[HSE06 hybrid DFT] baddeleyite (O2Zr), Ge–F complex (Ge(Zr)–F(i)), most stable geometry for each charge state (remark: it may have changed its form; not checked against measurements): (-1/-3) charge transition level above the VBM at +1% strain under uniaxial stress along [100] = 3.802 eV